Simulation summary

Compound; System; Method; Remark; Solution energy (taking up wurtzite ZnO and giving off rutile TiO2) [eV per Zn]; Change on doping in the vacuum-level step (face near the dopants minus far face) [eV]
isolated slab of 6 cation layers cleaved from bulk rutile TiO2 (P42/mnm) along the (110) plane; 2×1 lateral cell (38 Å²), no adsorbates, 1 substitutional Zn at Ti sites and 1 V_O, dopants in the subsurface cation layer; PBEsol on r2SCAN+rVV10 geometries; not checked against measurements; 1.755; 0.45